DFT results

| Compound | Space group | System | Functional | Mean outward NN displacement Δr around the defect [angstrom] | Greatest distance moved by any host atom [angstrom] |
|---|---|---|---|---|---|
| ScPdAg | Cmcm | neutral Ag-on-Pd antisite, 36-atom cell | r2SCAN | 0.028 | 0.084 |
| rhombohedral Ag₂In₄LaPd | R-3m | neutral indium-site vacancy (4-fold site), supercell size: 32 atoms | r2SCAN | -0.573 | 0.657 |